Simulation summary

Formula & Space group & System & Functional & Electronic band gap from the PBE functional revised for solids (PBEsol) [eV] \\
\hline
Mg4W3Mo3O16 & P3m1, no. 156 & compare: mixture & GGA-PBEsol & 1.27 \\
Si13C14P & R3, no. 146 & compare: mixture & GGA-PBEsol & 0.00 \\
Y2W3O12 & P-1, no. 2 & compare: structure & GGA-PBEsol & 4.05 \\